Computed values

We ran LDA on Na4HgP2 (R-3m) and found that its mean electron mass is 0.21 m_e.
When K3Mg2F7 (I4/mmm) is calculated with r2SCAN, the mean electron mass is 0.61 m_e.
We ran PBEsol+D3 on BaSi7P10 (P1) and found that its mean electron mass is 0.33 m_e.
When Pb4SSe2Te (P4mm) is calculated with LDA (remark: doubtful: the gap is so narrow that the bands may be inverted), the mean electron mass is 0.30 m_e.